Task: estimate the DFT (LDA) result for trigonal Sn$_3$S$_2$Se$_2$Te$_2$ (space group P-3m1) (P3m1 ordered phase, 17% dissimilar pairs) (remark: doubtful: it includes the strain energy of another functional's geometry).
Answer: energy relative to the P3m1 order with 33% unlike pairs 0.139 meV/atom